DFT results

Ru3ZnSi2 (No. 123)
functional: PET-MAD-S 1.6 (machine-learned potential)
isotropic shear modulus μ (Hill approximation): 110.3 GPa
E_Hill: 282.0 GPa
elastic stiffness c11: 380.9 GPa
elastic stiffness c12: 143.4 GPa
elastic stiffness c13: 126.8 GPa
elastic stiffness c33: 351.8 GPa

BaIrGa2 (No. 194)
functional: SevenNet-l3i5 (machine-learned potential)
isotropic shear modulus μ (Hill approximation): 24.46 GPa
E_Hill: 66.59 GPa
elastic stiffness c11: 145.2 GPa
elastic stiffness c12: 98.96 GPa
elastic stiffness c13: 41.77 GPa
elastic stiffness c33: 101.0 GPa

Fe3Co2Si3 (No. 65)
functional: PET-OMat-S (machine-learned potential)
isotropic shear modulus μ (Hill approximation): 73.29 GPa
E_Hill: 196.7 GPa
maximum zone-centre phonon frequency ω_max of the modelled cell: 389.9 1/cm
νH: 0.342
polycrystalline longitudinal elastic wave velocity vl: 6.548 km/s
transverse elastic wave velocity in the polycrystal: 3.211 km/s

LaYNiCu (No. 38)
functional: MACE-MPA-0 (machine-learned potential)
isotropic shear modulus μ (Hill approximation): 16.99 GPa
E_Hill: 46.02 GPa
νH: 0.354
polycrystalline longitudinal elastic wave velocity vl: 3.412 km/s
transverse elastic wave velocity in the polycrystal: 1.620 km/s
Debye characteristic temperature from elastic data: 192.4 K

Sr2Hg3Al (No. 187)
functional: PET-MAD-S 1.6 (machine-learned potential)
isotropic shear modulus μ (Hill approximation): 18.60 GPa
E_Hill: 47.57 GPa
elastic stiffness c11: 82.38 GPa
elastic stiffness c12: 36.69 GPa
elastic stiffness c13: 23.54 GPa
elastic stiffness c33: 33.23 GPa

Ni5PtAl2 (No. 139)
functional: PET-OMat-S (machine-learned potential)
isotropic shear modulus μ (Hill approximation): 83.87 GPa
E_Hill: 219.3 GPa
excess enthalpy over a mechanical mixture of Pm-3m Ni3Al and Pm-3m Pt3Al: -12.77 meV per atom
νH: 0.307
polycrystalline longitudinal elastic wave velocity vl: 5.661 km/s
transverse elastic wave velocity in the polycrystal: 2.987 km/s

LaSc5Al4 (No. 123)
functional: PET-OMAD-S (machine-learned potential)
isotropic shear modulus μ (Hill approximation): 30.27 GPa
E_Hill: 78.00 GPa
elastic stiffness c11: 84.51 GPa
elastic stiffness c12: 44.39 GPa
elastic stiffness c13: 55.23 GPa
elastic stiffness c33: 74.72 GPa

Cu4ScInAl2S4Se4 (No. 5)
functional: PET-OMat-S (machine-learned potential)
isotropic shear modulus μ (Hill approximation): 23.55 GPa
E_Hill: 63.17 GPa
maximum zone-centre phonon frequency ω_max of the modelled cell: 395.5 1/cm
νH: 0.341
polycrystalline longitudinal elastic wave velocity vl: 4.731 km/s
transverse elastic wave velocity in the polycrystal: 2.323 km/s

Pd8TeS (P-4)
functional: SevenNet-l3i5 (machine-learned potential)
isotropic shear modulus μ (Hill approximation): 30.67 GPa
E_Hill: 85.15 GPa
maximum zone-centre phonon frequency ω_max of the modelled cell: 262.7 1/cm
excess enthalpy over a mechanical mixture of P-421c Pd4S and P-421c Pd4Te: 12.77 meV per atom
νH: 0.388
polycrystalline longitudinal elastic wave velocity vl: 4.056 km/s

Y3CoAl3Sn2 (P-62m)
functional: MACE-MPA-0 (machine-learned potential)
isotropic shear modulus μ (Hill approximation): 48.32 GPa
E_Hill: 120.3 GPa
elastic stiffness c11: 117.3 GPa
elastic stiffness c12: 50.45 GPa
elastic stiffness c13: 54.51 GPa
elastic stiffness c33: 162.9 GPa

silver gallium oxide (No. 122)
functional: SevenNet-l3i5 (machine-learned potential)
isotropic shear modulus μ (Hill approximation): 12.10 GPa
E_Hill: 34.95 GPa
elastic stiffness c11: 127.4 GPa
elastic stiffness c12: 113.7 GPa
elastic stiffness c13: 92.35 GPa
elastic stiffness c33: 105.2 GPa

Ce2CuPtIn (No. 26)
functional: PET-OMat-S (machine-learned potential)
isotropic shear modulus μ (Hill approximation): 31.05 GPa
E_Hill: 81.87 GPa
maximum zone-centre phonon frequency ω_max of the modelled cell: 164.9 1/cm
excess enthalpy over a mechanical mixture of P4/mbm Ce2Pt2In and P4/mbm Ce2Cu2In: -26.71 meV per atom
νH: 0.318
polycrystalline longitudinal elastic wave velocity vl: 3.514 km/s